First-principles data

When MgPaPt2 (space group Fm-3m) is calculated with DFT (r2SCAN), the volume is 19.4 Å³ per atom.